Simulation summary

Compound; Space group; Case; Method; Remark; Result; expt.
CaMgTaN3; P21/m; neutral H interstitial, 24-atom cell, from the pure elements; HSE06; doubtful: it includes the strain energy of another functional's geometry; formation energy E_f 0.91 eV; -
HfSnS3Te; P3m1; P substituting for S (site 1 of 3), 1 in 12; r2SCAN+rVV10; -; substitution energy 2.42 eV; -
AlGa₂Fe₆; No. 12; point defect Al_Ga×, 27-atom host supercell; BEEF-vdW; -; "electronic density of states near the Fermi level (within about 0.4 eV) 0.643 states/eV per atom; spin polarisation in the vicinity of the Fermi level -34.96 %; total magnetic moment per cell 41.25 μ_B; max. atomic spin moment m_s 2.398 μ_B"; -
Pt₃Co₂La; No. 65; -; SevenNet-0 (machine-learned potential); -; "shear modulus (VRH average) 46.43 GPa; modulus of elasticity (Hill average) 126.3 GPa; Poisson's ratio (Voigt–Reuss–Hill average) 0.360; longitudinal sound speed in the polycrystalline material 3.992 km/s; speed of sound (shear waves, polycrystal) 1.867 km/s; elastic-constant Debye temperature T_D 241.0 K"; -
Ag12CuAu; Cmmm; -; WC; doubtful: it includes the strain energy of another functional's geometry; ΔE_mix vs. I4/mmm Ag₆Cu and I4/mmm Ag₆Au 0.430 meV atom⁻¹; -
antimony(III) telluride (Sb₂Te₃); No. 164; -; r2SCAN+D3(BJ); -; "a 4.264 angstrom; lattice constant c 10.59 angstrom; calculated density 6.241 g/cc; avg. NN distance r_NN 3.027 angstrom; average bond length from Sb to its 6 closest atoms 3.077 angstrom"; Sb2Te3 (tetradymite, R-3m): density 6.44 g/cm³
CuBaAs(001) slab; No. 198; 13.2 Å thin film; LDA; doubtful: it includes the strain energy of another functional's geometry; surface energy σ 0.76 J/m2; -
D022 niobium trialuminide; -; -; r²SCAN; -; electronic density of states near the Fermi level (within about 0.4 eV) 0.160 states/eV per atom; -
PtIrLa₃(110) slab; No. 12; 8.2 Å thin film; r2SCAN+SOC; -; electronic density of states near the Fermi level (within about 0.2 eV) 0.901 states/eV per atom; -
NaScS2; R-3m; (11-20) surface, 7.4 Å film; HSE06; -; surface energy σ 0.76 J/m2; -
Ga₂IrV₅; No. 139; -; mBEEF; -; calculated E_gap 0.00 eV; -
TiBaLi₂O₄; No. 121; point defect Vac_O×, 32-atom host supercell, chemical potentials taken from the elemental phases; MACE-MPA-0 (machine-learned potential); -; formation energy E_f 6.20 eV; -
VHfTaC3; I4mm; (110) surface, 8.8 Å film; HSE03; -; work function 3.52 eV; -
Zn₇MgO₈; No. 160; point defect Cu_Zn (site 1 of 7), substituted fraction x = 1/21; PBEsol+U; -; "total magnetic moment per cell 1 μ_B; max. atomic spin moment m_s 0.676 μ_B"; -
HfInAgS₃; No. 63; -; PBEsol; -; lowest q = 0 optical phonon frequency ν_opt (minus sign if imaginary) 13.30 cm⁻¹; -
Sn₄Pt₂Rh(101̄1) slab; No. 166; 7.2 Å thin film; HSE06; doubtful: it includes the strain energy of another functional's geometry; surface energy σ 0.89 J/m2; -